Compound, Space group, System, Theory, Remark, Average volume per atom [Å³ per atom]
V7Co, I4/mmm, -, MACE-MPA-0 (machine-learned potential), -, 13
CdCr2C, #8, spins 120° spiral, LDA, doubtful, 12